Q: What does HSE06 on r²SCAN geometries give for an In atom (bonded to 6 O; 2.65 Å from the defect) at interstitial H (charge -1; as a hydroxyl; nearest metals Zn at 2.3 Å, Ga at 2.5 Å, In at 2.7 Å, In at 3.0 Å and Ga at 3.1 Å) in amorphous indium gallium zinc oxide with an atomic ratio of In:Ga:Zn = 2:3:1 (remark: such values missed their lab check, which had only other elements; a learned potential made the glass; it may ionize in a larger cell; metals trap two of the electrons, and in HSE06 such forms are almost never as stable as charge +1; includes a lasting rearrangement of the glass)?
A: The ¹¹⁵In NQCC (C_Q) is 160 MHz.

Task: estimate the RPBE at r²SCAN's lattice result for a vacancy of C next to interstitial H in 3C-SiC in F-43m (3C polytype, charge 0, C2v symmetry, local vibrational mode: the 2nd highest of 2, a bend or wag of H across its bonds to Si and Si).
Answer: harmonic vibrational wavenumber 1002 1/cm